First-principles data

With r²SCAN, we obtain for cobalt sesquiselenide (space group R-3c, No. 167) an interband ε2 (0.5 eV) of 16, an interband ε2 (0.75 eV) of 25, an interband ε2 (1 eV) of 30, an interband ε2 (1.25 eV) of 24, an interband ε2 (1.5 eV) of 20 and an interband ε2 (2 eV) of 25.
With r²SCAN, we obtain for FeCo2RhN (space group P4/mmm, No. 123) a states at the Fermi level per eV per atom of its element (Fe 3d) of 0.42, a states at the Fermi level per eV per atom of its element (Co 3d) of 0.79, a states at the Fermi level per eV per atom of its element (Rh 4d) of 0.75 and a states at the Fermi level per eV per atom of its element (N 2p) of 0.15.
Calculations on GeSi2As3 (space group C2/m) with r2SCAN+rVV10 yield a hole density of states mass of 2.0 m_e, an effective density of valence states at 300 K of 7.2e+19 per cm³ and a distance to the next valence band of 0.38 eV.
Calculations on the 151Eu Mössbauer spectrum of LiEuBr4 (space group I4_1/a, No. 88) with r2SCAN+rVV10 yield an isomer shift against EuF3 (Eu) of -4.3 mm/s.
Calculations on Ti3PdC (space group I4/mcm) with r²SCAN yield a unscreened plasma energy of free electrons of 2.89 eV, a least unscreened plasma energy over polarisations of 2.56 eV, a lowest plasmon of 11.70 eV, a sunlight absorbed by an opaque piece of 47 %, a daylight through a 10 nm film of 24 % and a width of hyperbolic range of 0.00 eV.
With r2SCAN + spin-orbit coupling, we obtain for KInS2 (space group R-3m, No. 166) a valence spin splitting of 0.00 meV, a valence spin splitting coefficient α of 0.00 eV Å, a conduction spin splitting of 0.00 meV and a conduction spin splitting coefficient α of 0.00 eV Å.
Calculations on RbGeBr2F (space group P2_1/m, No. 11) with r2SCAN+rVV10 shifted to the HSE06 gap yield a refractive index at long wavelengths of 1.76, an electronic permittivity of 3.09, a refractive index at 589 nm of 1.81, a birefringence at long wavelengths of 0.240, a birefringence at 589 nm of 0.281 and a Abbe number of 21.
Calculations on Ca3Ga2Sn2 (space group C2/m, No. 12) with r²SCAN yield a colour CIELAB (L*) of 76, a colour CIELAB (a*) of -4, a colour CIELAB (b*) of 1 and a colour CIELAB (C*) of 4.